Computed values

4H-SiC [P63mc], +2.4% biaxial strain in the (0001) plane / EDIP (force field) / strain energy: 18.31 meV/atom / average in-plane stress (tensile positive): 11.44 GPa